DFT results

- amorphous In-Zn-O with In:Zn = 2:1, In atom (neighbours O at 2.05, 2.22, 2.22, 2.23 and 2.60 Å; H at 1.88 Å; nearest metal In at 3.18 Å; 1.88 Å from the defect) at an O vacancy holding one H (charge +1; as H on metal; the missing O was bonded to 3 In and 1 Zn; nearest metals In at 2.1 Å, In at 2.2 Å, In at 2.5 Å, Zn at 2.7 Å and In at 3.6 Å): LAK on r2SCAN geometries (remark: such values missed their lab check, which had only other elements; a learned potential made the glass; includes a lasting rearrangement of the glass) quadrupole coupling C_Q of ¹¹⁵In -249 MHz, field-gradient asymmetry η 0.36
- amorphous In-Zn-O with In:Zn = 5:1, In atom (bonded to 6 O; 3.86 Å from the defect) at an O vacancy (charge +2; the missing O was bonded to 3 In; nearest metals In at 2.2 Å, In at 2.4 Å, In at 2.7 Å, Zn at 2.9 Å and In at 3.4 Å): r²SCAN (remark: such values missed their lab check, which had only other elements; a learned potential made the glass) quadrupole coupling C_Q of ¹¹⁵In 195 MHz, field-gradient asymmetry η 0.75